Simulation summary

Calculations on W3N (space group No. 182) with PET-OMat-S (machine-learned potential) yield a lowest optical phonon at the zone centre (negative if imaginary) of 105.0 cm⁻¹. With G0W0+BSE, we obtain for strontium metatantalate (space group No. 12) a binding energy of the lowest direct exciton of 1.317 eV, an energy of the lowest bright exciton of 5.534 eV and a refractive index at 589 nm with excitons of 1.934. With DFT (PBEsol), we obtain for BaPtSi3 (space group I4mm) a lowest optical phonon at the zone centre (negative if imaginary) of 116.8 cm⁻¹. Calculations on NaSc2BiO6 (space group No. 146) with optPBE-vdW yield a bulk modulus of 115 GPa.